revPBE0 predicts that Ag4CuAuNb2Te8 (space group #119) (external pressure of 3 GPa) has a calculated minimum vertical band gap of 2.489 eV. HSE06 predicts that RaMgSbH (space group #156) has an E_form of -0.8 eV per atom. LDA gives α-N (space group Pa-3) (at 1 GPa) (remark: doubtful) an orientationally averaged effective hole mass (harmonic average) of 5.865 m_0. r2SCAN+D4 predicts that paraelectric thiourea (thiocarbamide) (external pressure of 4 GPa) (remark: doubtful) has an orientationally averaged effective hole mass (harmonic average) of 1.042 m_0. PBEsol+DMFT predicts that Ti2TaC (space group #194) (external pressure of 15 GPa) has a maximum long-time d-shell magnetic moment in the paramagnetic phase of 0.096 μB, a max. d-shell μ_inst of 1.549 μB and a ratio of the quasiparticle effective mass to the band mass of 1.071. sX-LDA predicts that fcc xenon (space group #225) has a CBM effective mass of 0.40 m_0. HSE06 gives Sr4CaTe5 (space group #166) (constrained to the Ba4CaTe5 lattice) a calculated band gap of 2.7 eV. r2SCAN+rVV10 gives FeF4 (iron(IV) fluoride) (space group #121) a maximum spin magnetic moment on a single atom of 3.092 μB. PET-MAD-S 1.6 (machine-learned potential) gives Ag2HgSiS2Se2 (space group #5) a bulk modulus of 47 GPa. MACE-MPA-0 (machine-learned potential) predicts that SrCaLa2CoTe2O12 (space group R3) has a wavenumber of the lowest-lying optical phonon at the Brillouin zone centre (negative if imaginary) of 87.35 1/cm. PBEsol predicts that Ag2SbAlTe4 (space group C2) (remark: doubtful: it relaxed to a cell whose proportions differ from the given one's by over 8%) has an orientationally averaged effective hole mass (harmonic average) of 0.409 m_0. r2SCAN gives CdMg4Se3Te2 (space group #8) an aggregate shear-wave velocity VS of 1.992 km/s and a θD from elastic constants of 215.8 K. mBJ predicts that galena (lead monosulfide) ((110)-plane biaxial strain: -0.5%) has a calculated minimum vertical band gap of 1.151 eV. When unstrained PbS (rocksalt, Fm-3m) is measured, the smallest direct gap is 0.41 eV (300 K, direct). LDA predicts that Rh4NiPtAl6 (space group #123) (remark: doubtful: it includes the strain energy of another functional's geometry) has an E_form of -1.0 eV per atom. r2SCAN gives Co5AgCu (space group #107) an E_form of 0.2 eV per atom. r2SCAN gives NiPtO3 (space group #148) a cell parameter a of 5.162 Å, a c-axis length of 13.69 Å, a crystal density of 9.518 g/cm³ and a mean nearest-neighbour distance of 1.993 Å.